First-principles data

Q: What does PBEsol on HSE06 geometries give for a Ti interstitial (Ti_i) in zincblende gallium(III) arsenide (charge +2, spin 1, about C3v symmetry, nucleus: As with 4 Ga at 2.48 to 2.52 Å and 1 Ti at 2.87 Å, 2.87 Å from the atom with the most spin, mean of 3 alike) (remark: the isotropic part lacks core polarization; in a test radical the isotropic part was over 25% off the all-electron value)?
A: The ⁷⁵As isotropic hyperfine coupling constant a_iso is 1.99 MHz and the ⁷⁵As anisotropic HFCC (A∥ − A_iso)/2 is 11.9 MHz.